First-principles data

GGA-PBEsol predicts that Y3Zn2Ga (P4/mmm) has a bulk modulus K of 69 GPa.
GGA-PBEsol gives IrMo₂ReTa₄ (No. 47) a bulk modulus K of 275 GPa.
Stillinger-Weber (force field) predicts that Zn₃HgCdTe₅ (No. 160) has a bulk modulus K of 49 GPa.
PET-OMat-S (machine-learned potential) gives InCuHfS3 (P21/m) a bulk modulus K of 38 GPa.
EAM (force field) predicts that AlCuMg₂ (No. 99) has a bulk modulus K of 60 GPa.
MACE-MPA-0 (machine-learned potential) gives RhLaLiSi₂ (No. 22) a bulk modulus K of 93 GPa.
MACE-MPA-0 (machine-learned potential) gives Mo₃Ta₅ (No. 123) a bulk modulus K of 251 GPa.
r²SCAN predicts that Cs4CuAg3O4 (Fmm2) has a bulk modulus K of 25 GPa.
MEAM (force field) predicts that CoV₁₀ (No. 12) has a bulk modulus K of 159 GPa.
MACE-MPA-0 (machine-learned potential) predicts that Ca2Ir2GaSi (P4mm) has a bulk modulus K of 74 GPa.
GGA-PBEsol gives Cu₂GeO₃ (No. 9) a bulk modulus K of 75 GPa.
GFN1-xTB (tight binding) predicts that wurtzite Si₀.₅Ge₀.₅ has a bulk modulus K of 76 GPa.
GGA-PBEsol gives Na₄KCs₃Se₂Te₂ (No. 107) a bulk modulus K of 18 GPa.
MACE-MPA-0 (machine-learned potential) gives Nb₂CuO₆ (No. 2) (remark: not the ground state) a bulk modulus K of 94 GPa.
PET-OMat-S (machine-learned potential) predicts that ScAl3N4 (P-43m) has a bulk modulus K of 170 GPa.
EAM (force field) gives Pt₃AgTa (No. 8) a bulk modulus K of 173 GPa.
PET-OMat-S (machine-learned potential) gives Rb3K3Cd6As4P2 (C2/m) a bulk modulus K of 25 GPa.
PET-OMat-S (machine-learned potential) predicts that BiCe₂Li₆As₃ (No. 8) has a bulk modulus K of 44 GPa.
EAM (force field) gives Pd2NiAu (P4/mmm) a bulk modulus K of 167 GPa.
r²SCAN gives Y4SeS7 (P1) a bulk modulus K of 74 GPa.
HSE gives LiNbO3-type SnZnO₃ (No. 161) a bulk modulus K of 196 GPa.
r²SCAN gives Mg₆SSe₅ (No. 12) a bulk modulus K of 69 GPa.
r²SCAN gives AlRu₂La₂ (No. 15) a bulk modulus K of 84 GPa.
HSE predicts that MoTa₂ (No. 123) has a bulk modulus K of 226 GPa.